cuprostibite (Cu2Sb) was studied in r²SCAN, where its superconducting Tc (mu* = 0.10) equals 0.00 K and its superconducting Tc (mu* = 0.16) equals 0.00 K.

Hf2GaC [P63/mmc] was studied in PBEsol + SOC, where its superconducting Tc (mu* = 0.10) equals 0.00 K and its superconducting Tc (mu* = 0.16) equals 0.00 K.

tetragonal AlCaIr2Ta [I-4m2] was studied in PBEsol + SOC, where its superconducting Tc (mu* = 0.10) equals 0.23 K and its superconducting Tc (mu* = 0.16) equals 0.00 K.

MgAgAu2 [I4/mmm] was studied in r²SCAN, where its superconducting Tc (mu* = 0.10) equals 0.00 K and its superconducting Tc (mu* = 0.16) equals 0.00 K.

cubic H3PdYb [Pm-3m] was studied in r²SCAN, where its superconducting Tc (mu* = 0.10) equals 0.00 K and its superconducting Tc (mu* = 0.16) equals 0.00 K.

Within r²SCAN, ScPd5As [P4/mmm] is found to have a superconducting Tc (mu* = 0.10) of 0.00 K and a superconducting Tc (mu* = 0.16) of 0.00 K.

Within r²SCAN, hexagonal As2Pt2SrY [P63/mmc] is found to have a superconducting Tc (mu* = 0.10) of 0.65 K and a superconducting Tc (mu* = 0.16) of 0.12 K.

Within PBEsol + SOC, tetragonal CuLaSb2 [P4/nmm] is found to have a superconducting Tc (mu* = 0.10) of 0.25 K and a superconducting Tc (mu* = 0.16) of 0.00 K.

orthorhombic HfN3Ti2 [Immm] was studied in r²SCAN, where its superconducting Tc (mu* = 0.10) equals 14 K and its superconducting Tc (mu* = 0.16) equals 8.4 K.

Within PBEsol + SOC, hexagonal Mg2Tl [P-62m] is found to have a superconducting Tc (mu* = 0.10) of 1.1 K and a superconducting Tc (mu* = 0.16) of 0.38 K.

orthorhombic Ag2Sr [Imma] was studied in r²SCAN, where its superconducting Tc (mu* = 0.10) equals 0.00 K and its superconducting Tc (mu* = 0.16) equals 0.00 K.

Within r²SCAN, W6Ni6C [Fd-3m] is found to have a superconducting Tc (mu* = 0.10) of 0.29 K and a superconducting Tc (mu* = 0.16) of 0.00 K.

Within r²SCAN, A15 Nb3Sb is found to have a superconducting Tc (mu* = 0.10) of 0.39 K and a superconducting Tc (mu* = 0.16) of 0.00 K.

Os [P63/mmc] was studied in PBEsol + SOC, where its superconducting Tc (mu* = 0.10) equals 0.99 K and its superconducting Tc (mu* = 0.16) equals 0.14 K.

Li2In [Cmcm] was studied in r²SCAN, where its superconducting Tc (mu* = 0.10) equals 0.47 K and its superconducting Tc (mu* = 0.16) equals 0.00 K.

Within PBEsol + SOC, bcc Ta is found to have a superconducting Tc (mu* = 0.10) of 9.4 K and a superconducting Tc (mu* = 0.16) of 6.2 K.